{"formula": "cubic BaGeBr₆", "sg": "No. 225", "xc": "HSE06", "calculated smallest direct gap [eV]": 1.802}
{"formula": "Mg2Au2AsSb", "sg": "P3m1", "xc": "MACE-MPA-0 (machine-learned potential)", "lowest optical phonon at the zone centre (negative if imaginary) [cm⁻¹]": 33.70}